AgCNS in R3m, rhombohedral by RPA@r²SCAN → formation energy 0.25 eV/atom [measured: AgCNS (C2/c): formation enthalpy 21 kcal/mol]
InY2Zn6 in P-3m1, trigonal by r2SCAN meta-GGA → formation energy -0.35 eV/atom
Ag3Au2Zn in P4/mmm, tetragonal by BLYP → formation energy -0.05 eV/atom
HfTiB4 in Pmmm by r2SCAN meta-GGA → formation energy -1.07 eV/atom
HfO3Sn in Pm-3m, cubic by RPA@r²SCAN → formation energy -2.55 eV/atom
AlBr3Cl3Rb in P1, triclinic by MACE-MPA-0 (machine-learned potential) → formation energy -1.35 eV/atom
Au2HfMgSi2 in P-6m2, hexagonal by r²SCAN-L (remark: doubtful: it includes the strain energy of another functional's geometry) → formation energy -0.37 eV/atom
AlMgZn in Cmcm, orthorhombic by DFT-LDA (remark: doubtful: it includes the strain energy of another functional's geometry) → formation energy -0.02 eV/atom
CdHg2MgTe4 in Cm, monoclinic by r2SCAN meta-GGA → formation energy -0.50 eV/atom
CIn2NSc6 in Fm-3m, cubic by PET-OMAD-S (machine-learned potential) → formation energy -1.00 eV/atom
Ca2LuWO6 in C2/m by HSE06 hybrid DFT → formation energy -2.85 eV/atom
MoTi8 in I4/mmm by PET-OMat-S (machine-learned potential) → formation energy 0.04 eV/atom